Calculated properties

r2SCAN molecular dynamics run on Mo(110), with half a layer of O in threefold hollows (2×1), one impact of a neutral 25 eV Ar atom, incident along the normal, aimed at a point 0.1 Å from the highest Mo atom, on a line that passes 1.77 Å from O 1.1 Å above the top and 1.78 Å from O 1.1 Å above the top, slab at 0 K, at the moment of the greatest force on the projectile (remark: one trajectory, not a mean) finished: force on the incident particle = 56.6 eV/Å, projectile–nearest Mo distance = 1.58 Å, depth z of the projectile (z = 0 at the topmost host atom, z > 0 below) = -1.47 Å, projectile KE = 2.65 eV
r2SCAN+rVV10 run on P4mm PbZr0.5Ti0.5O3(001) slab between two NiO2-terminated LaNiO3(001) electrodes held at the same potential, 17 cation planes thick, ending in PbO, ordered alloy, cubic perovskite LaNiO3 strained to fit the film, abrupt single-domain model, at the interface that the polarization points toward (remark: not checked against measurements; the electrode is strained by up to 5.1%) finished: N_contacts/A for Pb(film)–La(electrode) = 6.3 per nm², d_min(Pb_film–La_electrode) = 3.48 Å, ⟨d⟩ of Pb(film)–La(electrode) contacts = 3.48 Å
r2SCAN-D4//ωB97X-D3(BJ) run on gas-phase dissociative ionization e⁻ + SeH(OEt) → SeH⁺ + OEt + 2 e⁻ (remark: not checked against measurements; a structure keeps a stray imaginary mode) finished: 0 K thermochemical threshold energy = 11.78 eV
one-shot HSE06 on r2SCAN+rVV10 orbitals and geometries run on free-standing (100) slab of monoclinic (P21/c) ZrO2 with 6 cation layers, O-to-N exchange at 3:2, 1× per face per 28 Å² cell (remark: this method missed its lab check; the k-mesh can miss a band edge) finished: mean bulk-based ionization potential (IP) of the top and bottom surfaces = 6.66 eV
HSE06 on r2SCAN geometries run on amorphous InGaZnO4 (cooled at 3 K/ps), O atom (bonded to 2 In, 1 Ga and 1 Zn; to 2 In and 1 Ga without the defect; 3.98 Å from the defect) at an O vacancy (charge +2; the missing O was bonded to 1 In, 1 Ga and 2 Zn; nearest metals Zn at 2.1 Å, Zn at 2.2 Å, Ga at 2.2 Å, In at 2.3 Å and Ga at 2.9 Å) (remark: such values missed their lab check; a learned potential made the glass) finished: C_Q (e²qQ/h) of ¹⁷O = 4.85 MHz
DFT-r2SCAN run on α-Al2O3, complex of a gallium-for-aluminum substitution and a nitrogen-for-oxygen substitution, charge -1, atom: N with 3 Al at 1.82 to 1.90 Å and 1 Ga at 1.83 Å, part of the defect finished: QTAIM atomic charge of N in the ground state = -2.11 e
transition-state theory on optB88-vdW//r2SCAN+rVV10 run on a-WO3 with 4.1 OH/nm² (W native oxide model), methoxo(methyl)bis(methylcyclopentadienyl)hafnium adsorbed, 1.46 nm² periodic slab model (remark: not checked against measurements; one patch of a glass that a learned potential made) finished: Arrhenius parameter Ea of molecular desorption at 250 °C = 1.39 eV, log10 of the first-order rate constant for molecular desorption in s⁻¹ at 150 °C = 4.6, log10 of the first-order rate constant for molecular desorption in s⁻¹ at 250 °C = 7.8, log10 of the first-order rate constant for molecular desorption in s⁻¹ at 350 °C = 9.9, log10 of the first-order rate constant for molecular desorption in s⁻¹ at 450 °C = 11.4
optB88-vdW//r2SCAN+rVV10 run on disordered RuO2 adlayer on Ru(0001) with surface OH coverage of 3.8 per nm² (model of native RuOx on Ru), reaction O-[C3H9Si]* + HfCl4 → O-HfCl3* + [C3H9Si]Cl at a full inhibitor layer of (dimethylamino)trimethylsilane (bound by SiMe3(NMe2) + H* → SiC3H9* + C2H7N; 2.5 per nm²), 1.57 nm² periodic slab model (remark: not checked against measurements; its electronic state is in doubt; one patch of a glass that a learned potential made) finished: transition-state energy referenced to the reactants at infinite separation = 2.05 eV, activation energy from the adsorbed state = 2.59 eV, energy of the adsorbed products relative to the separated reactants = -0.39 eV, reaction energy between isolated reactants and isolated products = -0.36 eV
scalar-relativistic PBE0 run on isolated system of one neutral aluminum atom and one neutral hafnium atom, lowest-lying state found, central collision (b = 0), energy in the centre-of-mass frame (remark: not checked against measurements; lacks spin-orbit coupling, which matters here) finished: r_min(E = 1 eV) = 2.007 Å, r_min(E = 3 eV) = 1.845 Å, r_min(E = 10 eV) = 1.583 Å, r_min(E = 30 eV) = 1.317 Å, r_min(E = 100 eV) = 1.031 Å
transition-state theory on ωB97M-V//r2SCAN+rVV10 run on methylated amorphous SiO2 as a model for SiOCH, with 2.8 Si–CH3 nm⁻² and 1.4 OH nm⁻², bis(acetylacetonato)dicarbonylruthenium adsorbed, surface cell area 1.45 nm², p = 10 Pa (remark: not checked against measurements; one patch of a glass that a learned potential made; the slab may have a lower form) finished: common logarithm of the fraction of sites occupied by the intact molecule at equilibrium at 250 °C, disregarding reactions = -5.3
PBE0-D3(BJ)//ωB97X-D3(BJ) run on gaseous Mg(thd)2, name: bis(2,2,6,6-tetramethyl-3,5-heptanedionato)magnesium (remark: not checked against measurements) finished: vertical ionization energy = 8.02 eV, first adiabatic ionization energy = 7.63 eV, adiabatic EA = 0.27 eV, anion vertical detachment energy = 0.56 eV
transition-state theory on r2SCAN+rVV10 run on bare Ru(0001) slab, reaction MoCl5 → MoCl4* + Cl* at a full inhibitor layer of acetic acid (bound by AcOH → C2H3O2* + ½ H2; 7.6 per nm²), less one molecule per cell,, surface cell area 1.57 nm², p = 10 Pa (remark: not checked against measurements; from a constrained structure, not a true saddle; the adsorbed precursor is ionized, so this holds only at about one per cell; the inhibitors move aside, over an unknown barrier; the top may be a constrained point on the way into the layer; with estimated vibrations) finished: log10 A (s⁻¹), reaction from the adsorbed state, 400 °C = 12.2, log10 of the forward rate constant from the adsorbed state (s⁻¹) at 400 °C = 8.3
transition-state theory with Eckart tunneling on PW6B95-D3(BJ)//ωB97X-D3(BJ) run on gas-phase reaction MoCl5 + cyclo[OSiH2OSiH2OSiH2OSiH2] → Mo(OSiH2OSiH2OSiH2OSiH2Cl)Cl4, second reactant: a molecular model of a siloxane ring of four Si; surface modeled: silica (remark: not checked against measurements) finished: decadic logarithm of the reaction rate constant in cm³ per molecule per second at 100 °C in the high-pressure limit = -21.8, decadic logarithm of the reaction rate constant in cm³ per molecule per second at 200 °C in the high-pressure limit = -20.7, decadic logarithm of the reaction rate constant in cm³ per molecule per second at 300 °C in the high-pressure limit = -19.9, decadic logarithm of the reaction rate constant in cm³ per molecule per second at 400 °C in the high-pressure limit = -19.3
rev-vdW-DF2//r2SCAN+rVV10 run on NiF2(110), reaction Ni* + 2 F* + CH4(g) → Ni vacancy + NiF(CH3)(g) + HF(g) at a top Ni atom (originally bonded to 5 F), in-plane supercell area: 1.20 nm2 (remark: r2SCAN+rVV10 missed its lab check on which materials etch) finished: ΔE_rxn per atom removed (overall reaction) = 5.37 eV
ωB97M-V without VV10//ωB97X-D3(BJ) run on gaseous BHCl, name: chlorohydridoboron (remark: not checked against measurements) finished: mean static electronic polarizability ⟨α⟩ = 4.85 Å^3
HSE06 ΔSCF on r2SCAN+rVV10 geometries run on Si0.5Ge0.5(100)-(2×1) with the dangling bond of every dimer atom saturated by one H, O atom (in C5H3F6O2; bonded to H and C; donating an H bond to O) of reacted hexafluoroacetylacetone (enol) (turned into C5H3F6O2 (with H from the slab, on Si)), at a coverage of 0.82/nm² (remark: its lab check passed, but had no case like this; one random arrangement of the alloy; other products may be lower) finished: O 1s BE (vs. E_vac of the adsorbate-free surface, one-point calibration to experiment) = 538.11 eV
transition-state theory on ωB97M(2)//PBE0-D3(BJ) run on gas-phase reaction Lu(NEtMe)3 → LuH(NEtMe)2 + MeN=CHMe (remark: not checked against measurements; the saddle lies below the separated products) finished: log10 of the first-order rate coefficient at the high-pressure limit, in s⁻¹, at 200 °C = 0.6, log10 of the first-order rate coefficient at the high-pressure limit, in s⁻¹, at 300 °C = 4.1, log10 of the first-order rate coefficient at the high-pressure limit, in s⁻¹, at 400 °C = 6.6
DFT-r2SCAN run on monoclinic Ga2O3 (space group C2/m, #12), β-Ga₂O₃ prototype, setting b < c < a, β = 104°, tensile axis ∥ [100], other σij = 0 finished: lateral strain normal to both the tensile axis and [010] at 1% elongation = -0.3 %, lateral strain normal to both the tensile axis and [010] at 2.5% elongation = -0.8 %, lateral strain normal to both the tensile axis and [010] at 5% elongation = -1.5 %, lateral strain normal to both the tensile axis and [010] at 7.5% elongation = -2.1 %, lateral strain normal to both the tensile axis and [010] at 8.8% elongation = -2.3 %, lateral strain normal to both the tensile axis and [010] at 10% elongation = -2.5 %
RPBE//rev-vdW-DF2 run on reaction Ti(CH3CH(CH3)O)(NH2)* → Ti(CH3CH(CH3)OH)(NH)* on N/Ti-terminated TiN(100) (remark: this method puts whole depositions too far uphill) finished: reaction energy with each species adsorbed separately = 1.82 eV
DFT-r2SCAN run on beta-Si3N4 (space group P63/m), Ge on Si's site next to P on Si's site, charge -1, atom: Ge with 4 N at 1.82 to 1.86 Å, part of the defect finished: QTAIM atomic charge of Ge in the ground state = 2.19 e
rev-vdW-DF2 run on otherwise H-terminated Si(001)-2×1, band of the rock of SiH2 bonded to Cl and Ge (one mode per cell) at the reacting site after the step SiH2Cl2(g) → SiH2Cl* + Cl* (at neighbouring atoms of two dimers in one row (bare Ge and bare Ge)), slab model with a cell area of 2.4 nm² (remark: the product may have lower forms) finished: harm. freq. = 452 cm-1
B2GP-PLYP-D3(BJ)//ωB97X-D3(BJ) run on gas-phase dissociative ionization e⁻ + 1,3,5-C6H3F3 → C6H3F2⁺ (SMILES Fc1c[c]cc(F)c1) + F + 2 e⁻, parent molecule: 1,3,5-trifluorobenzene (remark: this method's mean absolute error is over its lab check's limit) finished: 0 K thermochemical threshold energy = 14.29 eV
DFT-r2SCAN run on tetragonal CaRu2As2 (space group I4/mmm, #139), r2SCAN-optimized geometry finished: ⟨vF⟩ = 6.22 ×10⁵ m/s
r2SCAN+rVV10 run on fluorosilicate glass (SiOF) with 7% F (modelled as Si36F8O68), reaction Si-O + HF → Si-F + H-O of one molecule with one Si-O bond, at one 1.63 Å bond picked for a low transition state, with the attacked Si bonded to 4 O, and the leaving O to 2 Si at an angle of 132° to the bond (remark: the glass is a bond-switching model; the highest of 2 saddles) finished: zero-point energy (ZPE) contribution to the transition state energy, referenced to the isolated molecule and the empty glass = -0.01 eV